Calculated properties

BaMgPdSn2 (P4/nmm) by r2SCAN => number of electrons in occupied 5p states per Sn atom 3.4, DOS-weighted average of E − EF over occupied Sn 5p states -2.08 eV
NiTiS2 (Pnma) by r2SCAN => number of electrons in occupied 3d states per Ni atom 8.8, DOS-weighted average of E − EF over occupied Ni 3d states -2.20 eV, number of electrons in occupied 3d states per Ti atom 2.8, DOS-weighted average of E − EF over occupied Ti 3d states -3.23 eV, number of electrons in occupied 3p states per S atom 4.6, DOS-weighted average of E − EF over occupied S 3p states -4.96 eV
Mg2ZrZn (Pmma) by r2SCAN => number of electrons in occupied 4d states per Zr atom 3.6, DOS-weighted average of E − EF over occupied Zr 4d states -1.47 eV, number of electrons in occupied 3d states per Zn atom 9.9, DOS-weighted average of E − EF over occupied Zn 3d states -7.27 eV
TlIr(SO4)2 (P-3) by r2SCAN => number of electrons in occupied 6s states per Tl atom 2.0, Tl 6s-band center vs. VBM (occupied states) -3.34 eV, number of electrons in occupied 6p states per Tl atom 0.4, Tl 6p-band center vs. VBM (occupied states) -5.12 eV, number of electrons in occupied 5d states per Ir atom 7.1, Ir 5d-band center vs. VBM (occupied states) -1.97 eV
Sc3VFe8 (R3m) by r2SCAN => number of electrons in occupied 3d states per Sc atom 2.0, DOS-weighted average of E − EF over occupied Sc 3d states -1.88 eV, number of electrons in occupied 3d states per V atom 3.8, DOS-weighted average of E − EF over occupied V 3d states -2.07 eV, number of electrons in occupied 3d states per Fe atom 6.8, DOS-weighted average of E − EF over occupied Fe 3d states -2.49 eV
CoFeRhSe4 (P4122) by r2SCAN => number of electrons in occupied 3d states per Co atom 7.7, Co 3d-band center vs. VBM (occupied states) -1.94 eV, number of electrons in occupied 3d states per Fe atom 6.5, Fe 3d-band center vs. VBM (occupied states) -3.14 eV, number of electrons in occupied 4d states per Rh atom 8.0, Rh 4d-band center vs. VBM (occupied states) -2.84 eV
Ca5MnO6 (C2/m) by r2SCAN+U => number of electrons in occupied 3d states per Mn atom 5.2, Mn 3d-band center vs. VBM (occupied states) -2.46 eV, number of electrons in occupied 2p states per O atom 5.4, O 2p-band center vs. VBM (occupied states) -2.10 eV
LaY2Pt4 (Immm) by r2SCAN => number of electrons in occupied 5d states per Pt atom 9.0, DOS-weighted average of E − EF over occupied Pt 5d states -3.35 eV
Fe2CoZnC (C2/m) by r2SCAN => number of electrons in occupied 2p states per C atom 3.6, DOS-weighted average of E − EF over occupied C 2p states -5.48 eV
C19H16CrO3Si (P-1) by r2SCAN+rVV10 => number of electrons in occupied 2p states per C atom 2.9, C 2p-band center vs. VBM (occupied states) -4.99 eV, number of electrons in occupied 2p states per O atom 4.5, O 2p-band center vs. VBM (occupied states) -6.00 eV
Zr4C3As (P63/mmc) by r2SCAN => number of electrons in occupied 4d states per Zr atom 2.8, number of electrons in occupied 2p states per C atom 3.3, DOS-weighted average of E − EF over occupied C 2p states -2.98 eV, number of electrons in occupied 4s states per As atom 1.5, DOS-weighted average of E − EF over occupied As 4s states -11.09 eV, number of electrons in occupied 4p states per As atom 3.7
NdC6N9 (Cmcm) by r2SCAN => number of electrons in occupied 5d states per Nd atom 1.3, Nd 5d-band center vs. VBM (occupied states) -4.11 eV, number of electrons in occupied 2p states per C atom 2.1, C 2p-band center vs. VBM (occupied states) -4.54 eV, number of electrons in occupied 2p states per N atom 3.7, N 2p-band center vs. VBM (occupied states) -3.39 eV
Zr6ZnO (P-1) by r2SCAN => number of electrons in occupied 4d states per Zr atom 3.1, DOS-weighted average of E − EF over occupied Zr 4d states -1.53 eV, number of electrons in occupied 3d states per Zn atom 9.9, DOS-weighted average of E − EF over occupied Zn 3d states -7.31 eV, number of electrons in occupied 2p states per O atom 4.8, DOS-weighted average of E − EF over occupied O 2p states -6.97 eV
La6Rh3Zn (P21/m) by r2SCAN => number of electrons in occupied 5d states per La atom 2.1, DOS-weighted average of E − EF over occupied La 5d states -1.84 eV, number of electrons in occupied 4f states per La atom 0.2, DOS-weighted average of E − EF over occupied La 4f states -2.05 eV, number of electrons in occupied 4d states per Rh atom 8.3, DOS-weighted average of E − EF over occupied Rh 4d states -2.74 eV
LiBaCrF6 (P21/c) by r2SCAN+U => number of electrons in occupied 5p states per Ba atom 6.0, Ba 5p-band center vs. VBM (occupied states) -10.59 eV, number of electrons in occupied 3d states per Cr atom 3.9, Cr 3d-band center vs. VBM (occupied states) -2.04 eV, number of electrons in occupied 2p states per F atom 5.7, F 2p-band center vs. VBM (occupied states) -3.59 eV
TiAgIn (Cmcm) by r2SCAN => number of electrons in occupied 5p states per In atom 2.7, DOS-weighted average of E − EF over occupied In 5p states -2.96 eV